DFT results

1. Rb3TeBr in P4/nmm: r2SCAN E_form -1.5 eV/atom
2. Sr2ZnO2Br2 in I4/mmm: HSEsol net magnetic moment μ 0.0 μB per atom
3. NiMn2ReO6 in R3: r²SCAN+U average volume per atom 11 A^3/atom
4. Lu2BiZrO4 in P4/mmm: r2SCAN average volume per atom 16 A^3/atom
5. Hf2TiO6 in P2_1/c, no spin: HSE06 E_form -3.5 eV/atom
6. Li2ZrBr4Cl2 in C2/c: diffusion Monte Carlo on cohesion (with LDA's fixed nodes, against r²SCAN) DMC correction to the cohesive energy 0.06 eV/atom
7. ordered Sr0.5Ca0.5O2 in I4_1/a: HSE06 computed lowest direct bandgap 5.36 eV, crystallographic density Dx 3.84 g/cm^3, E_compound − E_competing phases 42 meV per atom
8. CH10O4N2S2 in P1, no spin: r²SCAN+D4 crystallographic density Dx 1.68 g/cm^3
9. niobium diboride in P6_3/mmc: r2SCAN net magnetic moment μ 0.2 μB per atom
10. KTaVCl7 in P4_2/mmc: r²SCAN+rVV10 E_form -1.8 eV/atom
11. YNiAl4Ge2 in R-3m: r2SCAN crystallographic density Dx 4.51 g/cm^3, E_compound − E_competing phases -56 meV per atom, E_coh 4.42 eV/atom, total density of states (TDOS) at EF 0.15 per eV per atom
12. caesium nitrite in Amm2: r²SCANh computed lowest direct bandgap 4.08 eV, crystallographic density Dx 3.64 g/cm^3, E_compound − E_competing phases 9 meV per atom; vs experiment: CsNO2 (cubic, Pm-3m): density = 3.5 g/cm³
13. UOS in P4/nmm: PBE E_form -2.4 eV/atom
14. Ba2Cr3NiAs4 in P-1: r2SCAN average volume per atom 22 A^3/atom
15. orthorhombic antiperovskite Ca3AsN: PBE crystallographic density Dx 3.21 g/cm^3, E_compound − E_competing phases -133 meV per atom, E_coh 3.89 eV/atom
16. LiNbN2 in I4_1/amd: r2SCAN E_form -1.1 eV/atom